B9C3N8 [R-3m, No. 166] by r2SCAN meta-GGA -> ΔEf -1.06 eV per atom
Hg3(BF4)2F4 [C2/c] by HSE06+D3 -> ΔEf -2.21 eV per atom
Sc8ThN9 [I4/mmm, No. 139] by r2SCAN meta-GGA -> ΔEf -2.06 eV per atom
LiGeSi3As4 [Pbam] by r2SCAN+rVV10 -> ΔEf -0.19 eV per atom